[mBEEF] UPd2Si2 [I4/mmm]: total magnetic moment per atom = 0.00 μB/atom
[PBEsol] NpBr3 (neptunium tribromide) [P63/m], +1.6% biaxial strain in the (0001) plane: lattice strain Δd/d_0 of the (0001) planes = -1.752 %
[HSE06] Ta7Co [Im-3m]: average volume per atom = 17.0 Å³ per atom
[PBEsol] ScHf2Fe9 [R-3m], -3% uniaxial strain along [0001]: electronic density of states near the Fermi level (within about 0.4 eV) = 1.073 states/eV per atom, DOS spin polarization near E_F = -9.39 %, largest single-site spin moment (m_max) = 1.763 μB, energy relative to the unstrained structure = 9.154 meV/atom, uniaxial stress (+ tensile, − compressive) = -7.224 GPa
[HSE06] simple cubic barium bismuthate, at 6 GPa: computed electronic band gap = 0.00 eV
[N12] RhW [Pmma]: electronic density of states near the Fermi level (within about 0.4 eV) = 0.620 states/eV per atom
[MACE-MPA-0 (machine-learned potential)] Al2CoIr [P4/mmm]: ΔH_f = -0.77 eV/atom
[vdW-DF2] Co6NbTi [Fm-3m]: bulk modulus B = 192 GPa